Calculated properties

compound & case & theory & remark & difference in the proposed energy profile's maximum, precovered minus clean surface, with the gas phase as energy zero [eV] \\
\hline
H$_{2}$_ad → 2 H_ad on Ir(111) with a preadsorbed Cl layer of 7.8 atoms nm⁻² & lateral cell area: 1.03 nm² & r²SCAN+rVV10//rev-vdW-DF2 & the same calculation in rev-vdW-DF2 missed its lab check on clean surfaces' barriers; the search may have missed a lower arrangement of the layer; no saddle was found on the path; it binds differently on the clean surface; the clean surface's value is doubtful & -0.15 \\